Computed values

Q: What does BEEF-vdW give for a neutral Ni vacancy (site 3 of 3) in Ni3Zn [I4/mmm] (32-atom cell, Ni-rich) (remark: doubtful: it includes the strain energy of another functional's geometry)?
A: The E_form is 1.1 eV.